Computed values

r2SCAN meta-GGA predicts that W_Al in L21 TaCo2Al (1-in-8 replacement) has an energy of substitution of 2.06 eV.